First-principles data

r2SCAN run on dinickel phosphide (Fm-3m) finished: unscreened Drude ħω_p = 6.78 eV, energy of the lowest-lying plasmon = 21.47 eV, localized surface plasmon resonance quality factor −ε1/ε2 at 633 nm = 0.40, solar absorptivity of the opaque material = 37 %, fraction of daylight transmitted by a 10-nm-thick film = 42 %, mean ε2 over 800–2500 nm (interband only, no Drude term) = 13
r2SCAN run on GaCu3La2 (Imm2) finished: real permittivity ε′ at 633 nm = -7.3, dielectric loss factor ε″ at 633 nm wavelength = 13
r2SCAN run on Pd6NiTi (P4/mmm) finished: Ni NQCC (absolute value) = 7.87 MHz, max. NQR freq. (Ni) = 3.94 MHz
r2SCAN run on Ga2Ti5Te2 (Cmce) finished: Ti 3d PDOS at EF (states/eV/Ti atom) = 0.67, Ga 4s PDOS at EF (states/eV/Ga atom) = 0.004, Ga 4p PDOS at EF (states/eV/Ga atom) = 0.073, Te 5s PDOS at EF (states/eV/Te atom) = 0.004, Te 5p PDOS at EF (states/eV/Te atom) = 0.058
r2SCAN+rVV10 run on Cd2Ba5As4O2 (C2/m) finished: average volume per atom = 26.3 Å^3/atom
r2SCAN run on Ni3FeB2 (Fmm2) finished: CIELAB lightness L* = 79, CIELAB red-green coordinate a* = 1, CIE 1976 b* coordinate = -1, CIELAB chroma C* = 1
r2SCAN+rVV10 run on K3Y3HfSe8 (R-3m) finished: average Bader volume of K = 21.7 Å^3, average Bader volume of Y = 15.1 Å^3, average Bader volume of Hf = 13.5 Å^3, average Bader volume of Se = 38.5 Å^3
r2SCAN+rVV10 run on Li2N8H24Te2 (P-1) finished: ⟨q_Bader⟩(Li) = 0.89 e, ⟨q_Bader⟩(N) = -1.22 e, ⟨q_Bader⟩(H) = 0.39 e, ⟨q_Bader⟩(Te) = -0.65 e